Calculated properties

PbCdSn₂Se₄ [Pmmm], +2.25% shear, axes [100] and [010] / DFT-LDA / energy relative to the unstrained cell 0.603 meV/atom / shear stress 0.360 GPa
Rb2In2PbSn [P4mm], +5.4% shear strain between [001] and [110] / DFT (PBEsol) (remark: without LO-TO splitting) / top optical phonon 135 cm⁻¹
Al8PAs6Sb [R3m] / r2SCAN meta-GGA / mean electron mass 0.33 electron masses
NaAuPbSe₂ [P2/c] / r2SCAN meta-GGA / hole mass (harmonic mean over directions) 0.496 m_e